Computed values

PBEsol predicts that HfSiC2 [P63mc] has a heat of formation of -0.06 eV atom⁻¹.

PBEsol predicts that copper manganese tin sulfide [Fmm2, No. 42] has a heat of formation of -0.41 eV atom⁻¹.

LDA predicts that MgZnO2 [P3m1, No. 156] (P3m1 ordering, 25% unlike pairs) has a heat of formation of -2.18 eV atom⁻¹.

MACE-MPA-0 (machine-learned potential) gives Ga3PSb2 [C222, No. 21] a heat of formation of -0.22 eV atom⁻¹.

PET-MAD-S 1.6 (machine-learned potential) predicts that L11 CuPt [R-3m, No. 166] has a heat of formation of -0.19 eV atom⁻¹.

PBE gives SnHfSi2O8 [Pmmm, No. 47] a heat of formation of -2.35 eV atom⁻¹.

PBEsol gives Fe5Pt2Ni3 [P2/m, No. 10] a heat of formation of -0.09 eV atom⁻¹.

PBE+U predicts that SrLa2MnO5 [I4/mcm, No. 140] has a heat of formation of -3.19 eV atom⁻¹.

PBEsol gives AuPSn2O6 [Pmm2, No. 25] a heat of formation of -1.06 eV atom⁻¹.

r²SCAN predicts that Ta3Mo4 [C2/m, No. 12] has a heat of formation of -0.18 eV atom⁻¹.

PBEsol gives Fe6PtMn [P4/mmm, No. 123] a heat of formation of 0.03 eV atom⁻¹.

PBE predicts that Ir3Co2Al5 [C2/m, No. 12] has a heat of formation of -0.80 eV atom⁻¹.

PBEsol gives SnAsGe2 [Pmm2] a heat of formation of 0.14 eV atom⁻¹.

PBE predicts that Sn4S7Se [R3m, No. 160] has a heat of formation of -0.36 eV atom⁻¹.

PBE predicts that Ba2SrTi3O9 [Cmmm, No. 65] has a heat of formation of -3.11 eV atom⁻¹.

PBE gives Ba2TiSnO6 [Fm-3m, No. 225] (remark: doubtful: it includes the strain energy of another functional's geometry) a heat of formation of -2.68 eV atom⁻¹.